According to rev-vdW-DF2, an ordered monolayer of the amine C12H27N (R-NH2 → RNH2*, R = dodecyl) on bare rutile SnO2(110) (3.11 molecules per nm², 2 per cell) (remark: sensitive to the slab's thickness) has a count of tail torsion angles in the gauche state of 0 per cell, a mean number of adsorbate–substrate bonds of 1 per molecule and a mean bond length between adsorbate N and surface Sn of 2.31 angstrom.
At the harmonic transition-state theory on r2SCAN+rVV10//rev-vdW-DF2 level, the reaction CH3OH* → CH2OH* + H* on Ru(0001) precovered with 1.3 DMPD per nm² (1.59 nm² cell, dmpd: 2,4-dimethylpentadienyl) (remark: the same calculation in rev-vdW-DF2 missed its lab check on clean surfaces' barriers) shows a lg(k_fwd/s⁻¹) at 200 °C of 6.4, a lg(k_fwd/s⁻¹) at 300 °C of 7.4, a lg(k_fwd/s⁻¹) at 400 °C of 8.1 and a log10 of the reverse rate coefficient in s⁻¹ per surface site at 300 °C, for unit coverages of the reacting species of 5.4.
According to HSE06-D3(BJ)//r2SCAN+rVV10, the ligand transfer F* + Sn(acac)2 → acac* + SnF(acac), which hands acac to a top Mg atom (originally bonded to 5 F) on (110) facet of MgF2 (1.58 nm² cell) (remark: r2SCAN+rVV10 missed its lab check on barriers; a lower path may exist; a more strongly bound state lies off this path; the saddle may be that of another motion) has an Ea,overall (largest rise from any state to a later one, incl. desorption) of 1.14 eV.
According to r2SCAN ΔSCF, a Zn atom (neighbours O at 1.81, 1.89 and 2.01 Å; nearest metal Zn at 2.70 Å; 2.38 Å from the defect) at an O vacancy (charge +2; the missing O was bonded to 4 Zn; nearest metals Zn at 2.4 Å, Zn at 2.8 Å, Zn at 3.0 Å, Zn at 3.1 Å and Ga at 3.6 Å) in amorphous In-Ga-Zn-O (In:Ga:Zn = 1:3:6) (remark: not checked against measurements; a learned potential made the glass; includes a lasting rearrangement of the glass; without the cell's charged background, about 0.2 eV higher per unit of positive charge) has a Zn 2p core-level binding energy shift relative to the Zn average in the defect-free film of 1.35 eV.
According to r2SCAN+rVV10 on rev-vdW-DF2 geometries, an ordered monolayer of the carboxylic acid C7H5F9O2 (R-COOH → RCOO* + ½ H2, R = 1H,1H,2H,2H-perfluorohexyl) on (111) face of bare platinum (2.5 molecules per nm², 1 per cell) (remark: this kind of calculation missed its lab check; such changes were mostly too negative) has a work function shift relative to the uncoated surface of -0.15 eV.
At the DD-PBE0 on HSE06 geometries level, Pd substituting for Zn in wurtzite zinc oxide (charge -1, spin 1/2, about Cs symmetry, nucleus: Zn with 4 O at 1.97 to 1.98 Å, 5.05 Å from the atom with the most spin) shows a zinc-67 nuclear quadrupole coupling constant (NQCC) of 1.26 MHz and a N↑ − N↓ in the atom's Voronoi cell of 0.002 electrons.
At the rev-vdW-DF2 level, the band of the Si-O stretch of OH bonded to Al and Si (one mode per cell) at the reacting site after the step Al-O-H* + HfCl4 → Al-O-HfCl3* + HCl (earlier: AlMe3 monomer binds at O-H and loses Me as CH4, then H2O replaces the grafted group's Me with OH, releasing CH4 (twice)) on hydroxylated (101) face of α-cristobalite SiO2 with 4.9 OH nm⁻² present as single silanols (1.6 nm² cell) (remark: such values missed their lab check in r2SCAN+rVV10; the product may have lower forms) shows a harmonic frequency ω of 819 1/cm.
At the r2SCAN on HSE06 geometries level, an Al–N defect pair (Al_Hf–N_O) in hafnium oxide in Pca21 (charge +1, spin 1/2, on the O site with 3 Hf at a mean 2.10 Å, about C1 symmetry, nucleus: Hf with 6 O at 2.03 to 2.20 Å and 1 N at 2.34 Å, 2.34 Å from the atom with the most spin) (remark: the electron may be partly the host's own) shows a N↑ − N↓ in the atom's Voronoi cell of -0.010 electrons.
According to rev-vdW-DF2, an ordered monolayer of the amine C18H39N (R-NH2 → RNH2*, R = octadecyl) on bare (110) surface of RuAl (3.19 molecules per nm², 2 per cell) (remark: this kind of calculation missed its lab check; r2SCAN+rVV10's magnetism here may be an artefact) has a monolayer thickness (top atom of the uncoated surface to top atom of the molecules, excluding H) of 14.6 angstrom.
According to r2SCAN, N substituting for O in hexagonal lanthanum oxide (net spin 1 μB at charge 0 and 0 μB at charge -1) (remark: this method missed its lab check) has a (0/1−) CTL above the VBM of 1.60 eV and a (0/1−) CTL below the CBM of 2.62 eV.
At the HSE06 level, interstitial O near the interface of amorphous HfO2 on amorphous Al2O3 (4.4 Å into the amorphous HfO2 from interface 2, bonded to 1 Hf + 2 O at charge +2, bonded to 3 Hf at charge -2) (remark: one site in one model; shallow levels aren't counted) shows a thermodynamically stable charge state with EF at the valence band maximum of amorphous HfO2 of 1 e and a thermodynamically stable charge state for EF at the a-HfO2 CBM of -2 e.
At the r2SCAN level, an O atom (bonded to 2 Ga and 1 Zn; 2.57 Å from the defect) at an O vacancy with one H 4.0 Å away (charge -1; as H on metal; the missing O was bonded to 2 Ga and 2 Zn; the metals nearest to the vacant site are Ga at 1.3 Å, Zn at 1.8 Å, Zn at 2.1 Å, Zn at 3.2 Å and Zn at 3.4 Å) in a-Ga-Zn-O (cation ratio Ga:Zn = 1:1) (remark: not checked against measurements; a learned potential made the glass; metals trap two of the electrons; without the cell's charged background, about 0.2 eV higher per unit of positive charge; with the core hole its sign may differ) shows an initial-state O 1s binding energy relative to the average for oxygen in the defect-free film of -0.36 eV and a defect-induced initial-state shift in the O 1s binding energy of the same atom of -0.08 eV.
At the r2SCAN+rVV10 level, the reaction Te-O + H2O → Te-OH + H-O of one molecule with one Te-O bond in a-TeO2 (lowest found in a search over such bonds) (remark: this method missed its lab check on reaction energies; a learned potential made the glass; the attacked bond doesn't fully break) shows a reaction energy relative to the gas-phase molecule and the pristine glass (negative = exothermic) of -0.68 eV.
According to r2SCAN-D4//ωB97X-D3(BJ), dissociative electron attachment to InCl2N(SiMe3)2 in the gas phase yielding neutral InCl2 and the N(SiMe3)2⁻ anion (hmds: bis(trimethylsilyl)amido) (remark: not checked against measurements) has an Eth (thermochemical, 0 K) of 0.62 eV.
According to HSE06 on r2SCAN geometries, an extra Co atom in amorphous As2Se3 (charge +1, Fermi level at mid-gap, mean over cells' lowest sites) (remark: not checked against measurements; a learned potential made the glass; the guest binds to a flaw of the glass in some cells; this method may prefer other sites) has a solution energy relative to a free Co atom of -3.45 eV.
According to r2SCAN+rVV10, a hexagonal wurtzite Ga0.67Sc0.33N(0001) slab between the N-terminated (111) surfaces of two VN electrodes shorted together (8 cation planes thick, ordered alloy with zigzag chains of the rarer cation, rock-salt VN strained to fit the film, abrupt single-domain model, at the interface that the polarization points away from) (remark: not checked against measurements; an electrode reconstructed) has an areal density of contacts between scandium in the film and nitrogen in the electrode of 3.5 per nm², a shortest distance from a film scandium atom to an electrode nitrogen atom of 2.59 angstrom, a ⟨d⟩ of Sc(film)–N(electrode) contacts of 2.59 angstrom, an areal density of contacts between gallium in the film and vanadium in the electrode of 7.0 per nm², a closest Ga(film)···V(electrode) contact of 2.90 angstrom and a ⟨d⟩ of Ga(film)–V(electrode) contacts of 2.98 angstrom.
At the RPBE on rescaled rev-vdW-DF2 geometries level, tin replacing one silicon atom 0.5 Å beneath the C54-phase TiSi2(131) surface terminated by silicon and titanium (axes a < b < c) (remark: the same calculation in rev-vdW-DF2 missed its lab check on pure metals) shows a substitution energy referenced to solid α-Sn and solid Si of 0.44 eV and a solute segregation energy (zero at the corresponding site 4.6 Å deep, negative where this site is more stable) of -0.99 eV.
At the transition-state theory on rev-vdW-DF2 with r2SCAN+rVV10's prefactor level, an isolated Ag adatom on F-passivated Si(111) with one F per top-layer Si atom (remark: the same calculation in r2SCAN+rVV10 missed its lab check on barriers; an idealized termination) shows a single-path hopping rate in the most favourable direction at 25 °C of 2.9e+10 s⁻¹ and a single-path hopping rate in the most favourable direction at 100 °C of 6.3e+10 s⁻¹.
At the transition-state theory on HSE06-D3(BJ)//r2SCAN+rVV10 with a ωB97M-V cluster correction level, the etch step (*Ge)2Ge(OH)2 + HF(g) → (*Ge)GeF(OH)2 + *GeH (HF breaking the Ge-Ge back bond; once the site has reacted with 1 H2O) on Ge(111) surface with each topmost Ge atom bonded to one H atom (1.25 nm² cell) (remark: r2SCAN+rVV10 missed its lab check on barriers; a higher saddle may lie on the way) shows a log10 reaction rate (s⁻¹ per free site, from gas, 1 Torr, 25 °C) of -20.1, a log10 reaction rate (s⁻¹ per free site, from gas, 1 Torr, 250 °C) of -10.4, a log10 reaction rate (s⁻¹ per free site, from gas, 1 Torr, 600 °C) of -5.1, a decadic logarithm of the barrier-crossing rate constant in s⁻¹ from the adsorbed state at 25 °C of -18.3, a decadic logarithm of the barrier-crossing rate constant in s⁻¹ from the adsorbed state at 250 °C of -4.9 and a decadic logarithm of the barrier-crossing rate constant in s⁻¹ from the adsorbed state at 600 °C of 2.3.
According to harmonic transition-state theory on RPBE//rev-vdW-DF2, the reaction Rh(MeCp)(chd)* → Rh(chd)* + (MeCp)* on Rh(211) precovered with 7.9 O per nm² (1.78 nm² cell, chd: 1,3-cyclohexadiene) (remark: the layer rearranges into a higher form than its reference, and a lower one may exist; may be too fast, as any rise to the separated fragments isn't counted) has a log₁₀ of the reaction probability per gas-surface collision at 300 °C, without blocking by the layer of -23.3.
At the r2SCAN level, an O atom (of a hydroxyl; neighbours Ga at 1.91 Å (which has 5 O), Ga at 1.95 Å (3 O); H at 1.007 Å; 1.01 Å from the defect) at interstitial H (charge -1; as a hydroxyl; nearest metals Ga at 2.4 Å, Ga at 2.5 Å, Ga at 2.6 Å, Ga at 2.6 Å and Ga at 2.9 Å) in amorphous Ga-Zn oxide (Ga:Zn = 5:1) (remark: not checked against measurements; a learned potential made the glass; metals trap two of the electrons; includes a lasting rearrangement of the glass; without the cell's charged background, about 0.2 eV higher per unit of positive charge; with the core hole its sign may differ) shows an initial-state O 1s binding energy relative to the average for oxygen in the defect-free film of 0.55 eV and a defect-induced initial-state shift in the O 1s binding energy of the same atom of 0.55 eV.
According to rev-vdW-DF2, substitutional Rh at a site 3.6 Å below the Cu(100) surface has a height of Rh relative to the top atomic plane of the clean surface of -3.55 angstrom, an off-site displacement of Rh of 0.01 angstrom, a distance between Rh and the closest Cu atom of 2.57 angstrom, a net charge on rhodium (Bader partitioning) of -0.38 e and a maximum relaxation distance of any host atom of 0.06 angstrom.
According to rev-vdW-DF2, Al(CH3)2Cl* on Al/Rh-terminated RhAl(110) precovered with 3.0 CH2CHCH2/nm² (1.01 nm² cell) has a Bader charge on the adsorbate (net) of -0.03 e, a change in surface work function after adsorption of 0.50 eV and a highest adsorbate normal-mode frequency (harmonic approximation) of 3007 1/cm.
According to PBEsol on HSE06 geometries, a Cl–Ga defect pair (Cl_O–Ga_Zr) in monoclinic zirconia (charge -1, spin 1/2, on the O site with 3 Zr at a mean 2.09 Å, about C1 symmetry, nucleus: Ga with 5 O at 1.90 to 2.11 Å and 1 Cl at 2.34 Å, part of the defect, 4.63 Å from the atom with the most spin) (remark: this charge is never the stable one; the isotropic part lacks core polarization) has an A_iso(⁶⁹Ga) of 7.78 MHz and a b(⁶⁹Ga) (axial hf term, A∥ = a + 2b) of -0.10 MHz.
According to r2SCAN+rVV10//rev-vdW-DF2, NiCl* → Ni* + Cl* on Si-terminated NiSi2(111) with 15.6 Ni/nm² preadsorbed (1.15 nm² cell) (remark: the same calculation in rev-vdW-DF2 missed its lab check on clean surfaces' barriers; the saddle has no imaginary mode on a rigid slab) has an ETS − EIS, with the adsorbed reactant as initial state of 0.81 eV and a reverse barrier referenced to the products adsorbed separately of 0.14 eV.
At the rev-vdW-DF2 on r2SCAN+rVV10 geometries level, the reaction Si-O + H2 → Si-H + H-O of one molecule with one Si-O bond in amorphous MgSiO3 (at one 1.68 Å bond picked as typical, with the attacked Si bonded to 4 O, and the leaving O to 2 Si and 1 Mg at angles of 90° and 154° to the bond) (remark: not checked against measurements; a learned potential made the glass; the search is unsure in glasses with a metal) shows an energy of the molecular precursor state relative to the gas-phase molecule plus the empty glass of -0.03 eV.
According to HSE06 at r2SCAN's lattice, a Be–vacancy defect pair (Be_Al–V_N) in wurtzite aluminum nitride (charge +2, Cs symmetry) has an average Be–N bond length (3 bonds of the defect Be, 72-site supercell, single k-point) of 1.701 angstrom.
According to harmonic transition-state theory on r2SCAN+rVV10//rev-vdW-DF2, the decomposition of CCHCHCHCHC* into CCHCHCCHC* and H* over the Mo/Si-terminated (110) facet of MoSi2 in its tetragonal phase (remark: the same calculation in rev-vdW-DF2 missed its lab check on barriers; the barrier may be too low, as DFT didn't follow the whole path) has a lg(k_fwd/s⁻¹) at 200 °C of 3.8, a lg(k_fwd/s⁻¹) at 300 °C of 5.5, a lg(k_fwd/s⁻¹) at 400 °C of 6.7 and a log10 of the reverse rate coefficient in s⁻¹ per surface site at 300 °C, for unit coverages of the reacting species of 6.2.
At the transition-state theory on r2SCAN+rVV10 level, the reaction CH3* + H* → CH4(g) (recombinative desorption) at two bonded surface atoms (In-CH3 and As-H) on otherwise unpassivated InAs(110) surface (1.57 nm² cell) (remark: this method missed its lab check on barriers) shows a log10 k (k in s⁻¹) at 400 °C of 2.0, a log10 k (k in s⁻¹) at 550 °C of 4.0 and a log10 k (k in s⁻¹) at 700 °C of 5.4.
According to LAK on r2SCAN geometries, an O atom (bonded to 4 In; 3.30 Å from the defect) at an O vacancy (charge 0; the missing O was bonded to 1 In and 3 Zn; nearest metals Zn at 1.6 Å, In at 1.6 Å, Zn at 2.2 Å, Zn at 2.8 Å and In at 3.3 Å) in a-In-Zn-O (cation ratio In:Zn = 1:2) (remark: such values missed their lab check; a learned potential made the glass; it may ionize in a larger cell) has a C_Q (e²qQ/h) of ¹⁷O of -1.43 MHz.
According to DD-PBE0 on r2SCAN geometries, an extra Ga atom in amorphous LaAlO3 (Fermi level at mid-gap) (remark: not checked against measurements; a learned potential made the glass) has a lowest-energy charge state of 3 e.
According to HSE06, Ag on Al's site in α-Al2O3 in R-3c (charge 0, spin 1, about C3 symmetry, nucleus: Al with 6 O at 1.82 to 1.99 Å, 3.25 Å from the atom with the most spin, mean of 3 alike) (remark: the isotropic part lacks core polarization) has a ²⁷Al principal hyperfine constant Aii (smallest in magnitude) of -1.93 MHz, an intermediate-magnitude principal value of the ²⁷Al hyperfine tensor of -2.89 MHz and a largest-magnitude principal component of A(²⁷Al) of -3.31 MHz.